First-principles data

Compound	Symmetry	System	Theory	Remark	Energy relative to the R-3m order with 100% unlike pairs [meV/atom]
AlMo₄TiW₂	R3̄m	R-3m order with 50% unlike pairs	optB88-vdW	doubtful: it includes the strain energy of another functional's geometry	28.84
AlNb₂Ru₄Ti	R3m	R3m order with 25% unlike pairs	r2SCAN+SOC	doubtful: it includes the strain energy of another functional's geometry	10.92